Computed values

r²SCAN+SOC predicts that VMoN (P3m1, No. 156) (with the lattice vectors of TiVN) has an average DOS within approximately ±0.2 eV of the Fermi level of 0.743 states/eV per atom and an average v_F of 4.815 10⁵ m/s. r²SCAN gives HfY3O (Pm-3m, No. 221) an E_f of -1.12 eV atom⁻¹. HSE06 gives Zn4Si (Im-3m, No. 229) a computed band gap of 0.00 eV. r²SCAN predicts that Mg2SnGeSe6 (R3) has a density of 5.028 g/cm^3, a mean nearest-neighbour distance of 2.605 Å, an a-axis lattice constant of 6.700 Å, a cell length c of 18.19 Å and a mean distance d_avg of the 4 nearest atoms from the Se site of 2.686 Å. HSE06 gives Cu2SrBaP2 (P-3m1, No. 164) (remark: doubtful) a computed band gap of 0.31 eV. LMBJ gives Hf2ZrCaO7 (C2, No. 5) ((001)-plane biaxial strain: +2%, cell clamped out of plane) a computed band gap of 5.85 eV. HISS predicts that Al6ZrHf2 (P6/mmm, No. 191) has a computed band gap of 0.00 eV. HSE06 predicts that ordered Mg0.5Zn0.5La (P4/mmm, No. 123) has a bulk modulus of 39 GPa. r²SCAN predicts that CuPd2Sc3 (P4/mmm, No. 123) has an E_f of -0.71 eV atom⁻¹. PET-OMat-S (machine-learned potential) predicts that Cs2KRbPt2C4 (Cm) (-2% biaxial strain in the (010) plane) has a lowest ω_opt(Γ) (< 0 if imaginary) of 10.47 1/cm. rSCAN predicts that TaAlBa2O6 (Fm-3m, No. 225) (under 15 GPa) has an average volume per atom of 11.8 A^3/atom. optB88-vdW predicts that TiSnS2Se2 (P3m1, No. 156) (remark: doubtful: the gap is so narrow that the bands may be crossed or inverted) has a computed band gap of 0.12 eV. SG4 gives WC-type RuB a lowest ω_opt(Γ) (< 0 if imaginary) of 560.9 1/cm. r²SCAN gives TlK2AsCl6 (R3, No. 146) (+0.8% biaxial strain parallel to (11-20)) an average volume per atom of 31.7 A^3/atom. Stillinger-Weber (force field) gives Zn2Hg2CdSe5 (R3m, No. 160) (+2.4% biaxial strain parallel to (0001)) a lowest ω_opt(Γ) (< 0 if imaginary) of 29.17 1/cm. PBEsol predicts that TaLiNaCsS4 (I-4, No. 82) (under 4 GPa) has a static k value of 7.9. MS-B86bl gives SnSeTe (P6_3mc, No. 186) an average DOS within approximately ±0.2 eV of the Fermi level of 0.266 states/eV per atom. PBEsol gives Al3PSb2 (P3m1, No. 156) (remark: without LO-TO splitting) a maximum zone-center phonon frequency (no LO-TO splitting) of 419 1/cm. r²SCAN predicts that Ga4AlP2Bi2Sb (Cm, No. 8) has a density of 5.765 g/cm^3, a mean nearest-neighbour distance of 2.502 Å, an a-axis lattice constant of 13.87 Å, a lattice constant b of 4.199 Å, a cell length c of 10.31 Å and a conventional-cell β of 119.4 degrees. rVV10 predicts that FeSi2 (P4/mmm, No. 123) ([001] axis strained by +2%, remaining dimensions unchanged) has a lowest ω_opt(Γ) (< 0 if imaginary) of 219.5 1/cm. rigid-ion Morse (force field) gives SnCa2O4 (Pbam, No. 55) (+1.5% biaxial strain parallel to (001)) a lowest ω_opt(Γ) (< 0 if imaginary) of 90.12 1/cm. r²SCAN+D3(BJ)-ATM gives Na2KSbS2Se2 (Fmm2, No. 42) a direction-averaged optical dielectric constant of 4.435 and a n_∞ (orientational average) of 2.106. PET-OMAD-S (machine-learned potential) gives ordered Sn0.4Si0.6 (Imm2, No. 44) (under 6 GPa) (remark: without LO-TO splitting) a maximum zone-center phonon frequency (no LO-TO splitting) of 493 1/cm. r²SCAN gives chalcopyrite MgSiAs2 ((001)-plane biaxial strain: +3%, cell clamped out of plane) (remark: without LO-TO splitting) a maximum zone-center phonon frequency (no LO-TO splitting) of 370 1/cm. WC gives Nb8Ag (I4/mmm) an average DOS within approximately ±0.2 eV of the Fermi level of 0.985 states/eV per atom. PBEsol predicts that Au3Ru (Pm-3m, No. 221) has an average volume per atom of 16.1 A^3/atom. PET-OMAD-S (machine-learned potential) predicts that Ba2SH2 (P-3m1) has an elastic stiffness coefficient c44 of 18.59 GPa, a Poisson's ratio from the Hill-averaged bulk and shear moduli of 0.290, a polycrystalline longitudinal sound velocity of 3.790 km/s, a transverse elastic wave velocity in the polycrystal of 2.061 km/s and a Debye temperature from elastic wave velocities of 234.5 K. PBEsol gives AuNa3O (Pm-3m, No. 221) a reciprocal of the direction-averaged inverse hole effective mass of 0.611 m_0, a VRH shear modulus G of 21.91 GPa, a Hill-averaged Young's modulus of 54.34 GPa, an elastic stiffness coefficient c11 of 70.00 GPa and an elastic stiffness coefficient c12 of 17.30 GPa. WC gives Mo2NbZrN4 (Pmm2, No. 25) an average DOS within approximately ±0.2 eV of the Fermi level of 0.296 states/eV per atom. PBEsol gives LiYTe2 (I41/amd) a reciprocal of the direction-averaged inverse hole effective mass of 0.316 m_0, a VRH shear modulus G of 25.16 GPa, a Hill-averaged Young's modulus of 62.72 GPa, an elastic stiffness coefficient c11 of 112.2 GPa and an elastic stiffness coefficient c12 of 18.59 GPa. r²SCAN gives In4PAs2Sb (R3m, No. 160) an average volume per atom of 29.4 A^3/atom. EV93 gives Sr2CuO3 (Immm) (+1.2% biaxial strain in the (001) plane) an average DOS within approximately ±0.2 eV of the Fermi level of 0.118 states/eV per atom.